Computed values

formula, space group, case, functional, remark, result
the gas-phase oxidative addition Ru(CH2CHCH2)2 + SiH2Cl2 → RuH(CH2CHCH2)2(SiHCl2), -, -, PW6B95-D3(BJ)//ωB97X-D3(BJ), the same calculation in ωB97M-V missed its lab check on activation energies, 298 K enthalpy of the transition structure for elementary step 2 of 2 on the singlet PES relative to infinitely separated reactants -144.4 kJ/mol
surface reaction MoO2Cl2(ads) + SiH3(ads) → MoO2Cl(ads) + SiH3Cl(ads) on Mo(111), -, -, harmonic transition-state theory on r2SCAN+rVV10//rev-vdW-DF2, "the same calculation in rev-vdW-DF2 missed its lab check on barriers; only an estimate, as no saddle converged", "log10 of the forward rate constant in site⁻¹ s⁻¹ at 200 °C and unit coverages -20.3; log10 of the forward rate constant in site⁻¹ s⁻¹ at 300 °C and unit coverages -14.2; log10 of the forward rate constant in site⁻¹ s⁻¹ at 400 °C and unit coverages -9.8; log10 of the reverse rate coefficient in s⁻¹ per surface site at 300 °C, for unit coverages of the reacting species -1.0"
gas-phase reaction BiH2Me → BiH2 + Me, -, -, a collision-limit estimate on r2SCAN-D4//PBE0-D3(BJ), not checked against measurements, common logarithm of an upper bound on the high-pressure-limit rate constant in s⁻¹ at 200 °C -3.0; common logarithm of an upper bound on the high-pressure-limit rate constant in s⁻¹ at 300 °C 0.6; common logarithm of an upper bound on the high-pressure-limit rate constant in s⁻¹ at 400 °C 3.1
amorphous form of Ga2O3, -, "O atom (neighbours Ga at 1.88 Å (which has 5 O), Ga at 1.91 Å (5 O), Ga at 1.99 Å (5 O)), defect-free quenched configuration #1", r2SCAN ΔSCF, not checked against measurements; a learned potential made the glass, O 1s binding energy relative to the average for oxygen in the defect-free film -0.89 eV
a single Ir adatom on one layer of pseudomorphic Ru on Ir(111), -, -, r2SCAN+rVV10, the program warned about an electronic state; the added element's arrangement is assumed, "shortest distance to an Ru atom at the most stable adsorption site 2.39 angstrom; had at the global-minimum site (zero at the clean surface's outermost atom) 1.69 angstrom; Bader charge at the preferred adsorption site -0.33 e; abs(ms) of the adatom from Hirshfeld partitioning, lowest-energy adsorption site 0.00 μ_B"
alpha-germanium selenide, "Pnma, no. 62", Cr_i defect, DD-RSH-CAM, "a lower state may be missing; a less sure level; unreliable, as a larger cell changes the relaxation energy greatly; this method missed its lab check on levels", E_rel (h⁺ capture at q = +1) 0.34 eV; mean energy of the phonons coupled to hole capture by a centre of charge +1 16 meV
wurtzite gallium nitride, "P63mc, no. 186", "Pt_i defect, total magnetic moment 0 μB for q = +2 and 1 μB for q = +1", DD-r2SCAN, a lower electronic state was found; such values missed their lab check, "structural relaxation energy of the q = +2 state from the atomic positions of the q = +1 state 1.04 eV; Huang–Rhys factor for lattice relaxation after the charge-state change +1 → +2, evaluated in charge state +2 49; ħΩ (charge +2, +2/+1 configuration coordinate) 19 meV; structural relaxation energy of the q = +1 state from the atomic positions of the q = +2 state 0.72 eV; Huang–Rhys factor for lattice relaxation after the charge-state change +2 → +1, evaluated in charge state +1 44; ħΩ (charge +1, +2/+1 configuration coordinate) 14 meV"
Ru(0001) with 1 ML of H in fcc sites, -, "C atom (bonded to 3 H and C) of intact adsorbed BuNH2, adsorption density 0.99 nm⁻²", PBEsol ΔSCF on r2SCAN+rVV10 geometries, "its lab check passed, but had no case like this; the hole is probably overscreened in this small cell", "EB(C 1s) (EF = 0, calibrated to one experimental line) 284.99 eV"
Σ15 (5-12)[11-2] symmetric tilt grain boundary in CsCl-type IrAl, -, -, DFT (r2SCAN), not checked against measurements, γGB 1.576 J/m²; excess volume per unit area 0.51 angstrom
cobalt monosilicide, "P213, no. 198", Si excess of 0.2 at.%, PBEsol + transition-state theory with r2SCAN vibrations, the same calculation in r2SCAN missed its lab check on diffusion in compounds; a lower path may exist, "Arrhenius activation energy of the Co net-transport diffusion coefficient (not the tracer one) at 300 °C 3.36 eV; base-10 logarithm of the net-transport diffusion coefficient of cobalt, as distinct from its tracer value, in cm²/s at 100 °C -47.8; base-10 logarithm of the net-transport diffusion coefficient of cobalt, as distinct from its tracer value, in cm²/s at 300 °C -31.9; base-10 logarithm of the net-transport diffusion coefficient of cobalt, as distinct from its tracer value, in cm²/s at 400 °C -27.6"
α-cristobalite SiO2(101) with an F coverage of 4.9 nm⁻², -, "ligand transfer F* + Ga(CH3)3 → CH3* + GaF(CH3)2, which hands CH3 to a top Si atom (originally bonded to 3 O and 1 F), 1.63 nm² supercell", r2SCAN+rVV10, -, Bader charge of the reacting Si atom in the activated complex 3.31 e; Bader charge of the reacting F atom in the activated complex -0.87 e; Bader charge of the reacting Ga atom in the activated complex 1.43 e; Bader charge of the reacting C atom in the activated complex -0.67 e
hexafluorobutadiene adsorbed on bare RuAl(110), -, "coverage 1.00 per nm², intact", r2SCAN+rVV10, "at best metastable, as a reacted form is lower in r2SCAN+rVV10", net Bader charge of the adsorbate -0.95 e; work function change upon adsorption 0.64 eV
"NH2/NH-terminated amorphous Si3N4 (4.3 NH2/nm², 4.3 NH/nm²)", -, "reaction N-H* + MoCp2H2 → N-MoH2(C5H5)* + CpH (MoCp2H2 = bis(cyclopentadienyl)dihydridomolybdenum), A = 1.16 nm², P = 10 Pa", transition-state theory on optB88-vdW//r2SCAN+rVV10, r2SCAN+rVV10 missed its lab check on sticking probabilities; its edge-sharing tetrahedra may be unusually reactive; one patch of a glass that a learned potential made; the slab has a lower form, "log10 of the net rate per site in s⁻¹ at 150 °C, ignoring competing reactions -14.3; log10 of the net rate per site in s⁻¹ at 250 °C, ignoring competing reactions -11.9; log10 of the net rate per site in s⁻¹ at 350 °C, ignoring competing reactions -10.2; log10 of the net rate per site in s⁻¹ at 450 °C, ignoring competing reactions -9.0"
"distorted, bare (100) slab of cubic TaN", -, "C atom (in C6H15NSi; bonded to H, N and 2 C; one of 2 alike) of reacted SiH3(NiPr2) (split into C6H16NSi (on N and Ta) and H (on Ta)), adsorption density 0.65 nm⁻²", r2SCAN on r2SCAN+rVV10 geometries, "the thin slab distorts; the surface is metastable, as it has a lower form; other products may be lower", "ground-state q_Bader(C) 0.27 e; final-state Bader charge of C, including the core-hole charge -0.74 e; screening electrons gained by the adsorbate with the core hole (Bader count, which overstates charge transfer) 0.43; full span of initial-state C 1s XPS shifts within the set of like atoms (highest − lowest) 0.11 eV"
clean Rh(111), -, "Si atom (in H3NSi3; bonded to H and N, and to 3 Rh of the surface; one of 3 alike) of reacted trisilylamine (split into H3NSi3 (on Rh) and 6 × H (on Rh)), adsorption density 1.01 nm⁻²", r2SCAN ΔSCF on r2SCAN+rVV10 geometries, "its lab check passed, but had no case like this; other products may be lower", "EB(Si 2p3/2) (EF = 0, calibrated to one experimental line) 99.63 eV"
aqueous cleavage of the Si-O bond of Si(OH)3-OB(OH)3⁻ (a cluster model of borosilicate glass) by water (helped by H3PO4), -, "plus 3 explicit H2O, etchant conc. 1 M, proceeding associatively", ωB97M-V/SMD//B3LYP-D4, this method missed its lab check, electronic complexation energy (reactant complex minus separated reactants) -93.1 kJ/mol; electronic energy of the first transition state (Si–O bond formation with hydrogen transfer) with respect to the isolated reactants -30.3 kJ/mol; electronic energy of the first intermediate (adduct) relative to the separated reactants -34.4 kJ/mol; electronic energy of TS2 (2 H transfers) relative to the separated reactants -14.7 kJ/mol; electronic energy of the second reaction intermediate (adduct) measured from the reactants at infinite separation -46.2 kJ/mol; third-step (Si–O bond scission) transition-state electronic energy relative to the reactants at infinite separation -42.4 kJ/mol
melt-quenched amorphous InGaZnO4 (quench rate 270 K/ps), -, "O atom (neighbours Ga at 1.86 Å (which has 4 O), Zn at 2.05 Å (4 O), In at 2.18 Å (6 O), In at 2.36 Å (6 O); 2.58 Å from the defect) at an O vacancy (charge 0; the missing O was bonded to 1 In, 2 Ga and 1 Zn; nearest metals In at 1.2 Å, Ga at 1.7 Å, Ga at 2.3 Å, Zn at 2.6 Å and In at 3.6 Å)", LAK ΔSCF on r2SCAN geometries, not checked against measurements; a learned potential made the glass, O 1s binding energy relative to the average for oxygen in the defect-free film 0.48 eV
"ZrO2 in the tetragonal P42/nmc structure with Sr replacing 3.12% of the cations, charge-balanced by vacancies on 1.56% of the O sites", -, "-2% biaxial strain relative to the polar phase's (001) plane, lowest-energy orientation for this phase, one Zr31SrO63 SQS cell", r2SCAN+rVV10, not checked against measurements, "shortest pseudocubic lattice parameter 4.965 angstrom; pseudocubic lattice parameter bpc, with apc ≤ bpc ≤ cpc 5.176 angstrom; longest cell edge in the pseudocubic setting 5.224 angstrom"
the gas-phase ligand exchange Ni(CH2CHCH2)Cp + AlH3 → NiHCp + AlH2(CH2CHCH2), -, -, ωB97X-D3(BJ), -, "d(Ni–H) of the new bond in the first product 1.54 angstrom; Mayer bond order of the first product's new nickel–hydrogen bond 0.97; q_Ni (Hirshfeld, product 1) 0.21 e; length of the new aluminum–carbon bond in the second reaction product 2.01 angstrom; Mayer bond order between the newly bonded Al and C atoms in the second product 1.56; Hirshfeld charge on Al in the second product 0.39 e"
amorphous In2O3, -, "In atom (bonded to 4 O at 2.05 to 2.12 Å), defect-free, quenched sample 1", HSE06 on r2SCAN geometries, "such values missed their lab check, which had only other elements; a learned potential made the glass", ¹¹⁵In quadrupolar coupling constant C_Q 194 MHz
cubic ceria, -, Si_i defect, hybrid DFT (HSE06), r2SCAN misplaces the host's 4f levels; a lower state may be missing; the host's gap may be too narrow; this method missed its lab check, E(+3/+4) - E_VBM 2.90 eV; E_CBM - E(+3/+4) 0.73 eV
diamond cubic Si, Fd-3m, "Se on Si's site, net spin 0 μB at charge +2 and 1 μB at charge +1", HISS, -, mass-weighted lattice relaxation ΔQ between the +2 and +1 charge states 0.41 amu^½ Å; peak atomic displacement for the +2/+1 charge-state pair 0.02 angstrom
gaseous NBr2⁻, -, "triplet, in loosely held pieces, anion of: nitrogen dibromide", r2SCAN-D4//ωB97X-D3(BJ), -, electronic energy difference (singlet minus triplet) 0.50 eV
Ti at the coincidence interface of Cu(111) with Ta-terminated WC-type TaN(0001), -, "one solute atom per 0.66 nm², matched at 4:3 surface cells, rotated by 30°, TaN strained by -0.6% and -0.6%", DFT (r2SCAN), "not checked against measurements; an idealized interface, with no sites tried inside the TaN", min E_seg vs. substitutional solute in bulk Cu (E_seg < 0: segregation favored) -0.35 eV